According to r2SCAN+rVV10, the band of the C-C stretch of CH2 bonded to C and Ru (mixed with the C-C stretch of CH3 bonded to C; one mode per cell) at the reacting site after the step Ru(dmbd)(CO)3 → Ru(dmbd)(CO)2* + CO* (dmbd = 2,3-dimethylbutadiene) on clean Mo(110) surface (1.1 nm² surface cell) (remark: not checked against measurements; the product may have lower forms) has an integrated IR absorption intensity per cell, polarised along the surface normal of 0.2 km/mol.
According to r2SCAN, an O atom (bonded to 4 In; 3.49 Å from the defect) at an O vacancy holding one H (charge +1; as H on metal; the missing O was bonded to 3 In and 1 Ga; nearest metals In at 2.1 Å, In at 2.1 Å, Ga at 2.4 Å, In at 2.6 Å and In at 3.6 Å) in amorphous In-Ga oxide (In:Ga = 3:1) (remark: such values missed their lab check; a learned potential made the glass) has an oxygen-17 quadrupolar coupling C_Q of 1.23 MHz and an electric-field-gradient (EFG) asymmetry η of 0.47.
At the r2SCAN on HSE06 geometries level, the complex formed by Si-site Ti and Si-site B in beta-N4Si3 [#176] (charge 0, spin 1/2, about Cs symmetry, nucleus: N with 1 B at 1.63 Å, 1 Si at 1.78 Å and 1 Ti at 1.96 Å, with the most spin) (remark: in a test radical the isotropic part was over 25% off the all-electron value) shows an isotropic part of the nitrogen-14 hyperfine tensor of 44.2 MHz and a ¹⁴N anisotropic hyperfine constant b (A∥ = a + 2b) of 32.5 MHz.
At the PBEsol at r2SCAN's lattice level, the complex formed by La-site Sr and La-site Si in hexagonal La2O3 [#164] (charge 0, C1 but nearly Cs symmetry, local vibrational mode: the 3rd highest of 4, mainly a stretch of O-Si) (remark: its lab check passed, but had no case like this) shows an ω_harm of 783 1/cm.
At the r2SCAN+rVV10 level, a Pca2_1 Hf0.5Zr0.5O2 (101) slab in vacuum (8 cation layers) (polar axis c, Hf and Zr in alternate planes, with 1 × (O replaced by N on the positive face and H⁺ added on the negative face) per 37 Å² cell) (remark: not checked against measurements) shows a surface stress along the 5.04 Å cell edge (tensile positive) of -0.32 N/m and a magnitude of the surface shear stress along the 5.04 Å cell edge of 0.33 N/m.
At the r2SCAN molecular dynamics level, the recoil ejection of TiF2 from the surface of bare TiN(100) modified by 3:1 F-for-N replacement (1.4/nm²) (TiF2 (bridging ligands included) given a 9.158 eV kick normal to and out of the surface, 4 Ti-N and 4 F-Ti bonds to the surface, Ti lying 1.79 Å below the top atom, 0.71 nm² lateral cell, 0 K, one MD run) shows an outward normal displacement Δz of TiF2 at 13.09 fs of 0.580 Å, an outward normal displacement Δz of TiF2 at 23.87 fs of 1.01 Å, an outward normal displacement Δz of TiF2 at 40.28 fs of 1.56 Å, an outward normal displacement Δz of TiF2 at 59.06 fs of 2.06 Å, an outward normal displacement Δz of TiF2 at 81.52 fs of 2.55 Å and an outward normal displacement Δz of TiF2 at 106.78 fs of 3.01 Å.
According to r2SCAN on r2SCAN+rVV10 geometries, a surface Cu atom (bonded to 9 Cu, and to P of the adsorbate; 0.1 Å above the adsorbate-free surface's top heavy atom) beside intact adsorbed PF3 on clean Cu(111) surface (at a coverage of 1.14/nm²) has a Bader atomic charge q(Cu) in the electronic ground state of -0.01 e and a QTAIM charge of Cu in the presence of the core hole, including the hole's charge of 0.47 e.
According to DD-r2SCAN, interstitial W in alpha-Al2O3 [R-3c] (net spin 0 μB at charge +4 and 1 μB at charge +3) (remark: the same atoms are lower as another defect; one charge is never the lowest (negative U); the spin is unsure; a lower electronic state was found; it has rearranged away from the named sites) has an E(4+/3+) - E_VBM of 3.98 eV and an E_CBM - E(4+/3+) of 6.17 eV.
At the G0W0@ωB97X-D3(BJ)//ωB97X-D3(BJ) level, gaseous PH3 (name: phosphine) shows a binding energy of occupied level 1, counted from the highest, with levels of like energy grouped of 10.6 eV and a binding energy of occupied level 2, counted from the highest, with levels of like energy grouped of 13.9 eV.
According to PBEsol, a Σ9 (221)[1-10] symmetric tilt grain boundary in face-centred cubic Ag with Ga replacing Ag at the boundary (80-site bicrystal (narrowest width 5.8 Å, GBs 14 Å apart) with one Ga per 0.51 nm² of GB, stretched normal to the GB plane at 0 K with the lateral cell vectors frozen) (remark: not checked against measurements; the boundary with Ga gave way in part first, so it may depend much on the loading steps; the clean boundary gave way in part first, so it may depend much on the loading steps; too small to tell from the scatter between runs) has a change in peak tensile stress relative to the pristine grain boundary of -6.8 %.
According to r2SCAN, an O atom (bonded to 1 Ga and 3 Zn at 1.89 to 2.09 Å) in amorphous gallium zinc oxide with an atomic Ga:Zn ratio of 1:5 (pristine, quenched model 4) (remark: such values missed their lab check; a learned potential made the glass) has an oxygen-17 quadrupolar coupling C_Q of -0.89 MHz and an electric-field-gradient (EFG) asymmetry η of 0.69.
At the HSE06-D3(BJ)//r2SCAN+rVV10 level, the reaction InMe2* → InMe* + Me* (further dissociation; following InMe3 → InMe2* + Me*; the grafted In is bonded to two O of the surface) on clean m-HfO2(-111) (cell area 1.31 nm²) (remark: not checked against measurements) shows an energy barrier of 1.21 eV and a reverse barrier of 0.02 eV.
At the binary-encounter-Bethe (BEB) theory on G0W0 levels//ωB97X-D3(BJ) level, gaseous GaMe(NiPr2) (name: (diisopropylamido)(methyl)gallium) (remark: not checked against measurements) shows a total electron-impact ionization cross section at 8 eV of 0.135 Å², a total electron-impact ionization cross section at 10 eV of 0.807 Å², a total electron-impact ionization cross section at 12 eV of 1.64 Å², a total electron-impact ionization cross section at 15 eV of 4.35 Å², a total electron-impact ionization cross section at 20 eV of 10.4 Å² and a total electron-impact ionization cross section at 30 eV of 19.0 Å².
At the r2SCAN+rVV10 level, a (111) superlattice of rock-salt MgO and BeO (5 and 1 cation planes in turn, stress-free, space group C2/m, pseudocubic axes a ≤ b ≤ c) (remark: this method missed its lab check) shows a soft-mode share of the a-axis lattice permittivity of 0.15 and a relative contribution of the soft mode to the lattice dielectric constant along b of 0.17.
At the ωB97M-V//ωB97X-D3(BJ) level, the gas-phase dissociation Sb(NEtMe)2(OH)⁺ → Sb(NEtMe)(OH) + NEtMe⁺ (rearranged) (remark: not checked against measurements) shows a dissociation energy at 0 K of 0.43 eV.
According to RPBE on rescaled r2SCAN geometries, the Ti-P pair (Ti on Ru's site and P on Ru's site) in Ru [P63/mmc] (96-site supercell, 2.78 Å apart, on lattice sites 2.71 Å apart, sharing 4 host neighbours) (remark: the same calculation in r2SCAN missed its lab check on indium's pairs in Cu and Ag; the interaction reaches far, so further shells and periodic images may matter) has a binding energy (positive for attraction) of 0.098 eV.